First-principles data

SOGGA gives La3RuPb (Pm-3m) a lowest optical phonon at the zone centre (negative if imaginary) of 30.72 cm⁻¹.
rVV10 predicts that C4H6I2N2Zn (Cmcm) has a lowest optical phonon at the zone centre (negative if imaginary) of -163.7 cm⁻¹.
PET-OMat-S (machine-learned potential) gives Sr2TiNbO6 (Fm-3m) a lowest optical phonon at the zone centre (negative if imaginary) of -88.94 cm⁻¹.
MACE-MPA-0 (machine-learned potential) predicts that Ta2P2SO (P-1) has a lowest optical phonon at the zone centre (negative if imaginary) of 71.06 cm⁻¹.